According to r2SCAN, kyawthuite (BiSbO4) has an electronic permittivity of 4.95.
At the HSE06 with spin-orbit coupling level, Cs2Ag2TiS4 (space group P42/mcm) (r2SCAN+rVV10 optimized structure) shows a calculated least direct gap of 2.88 eV.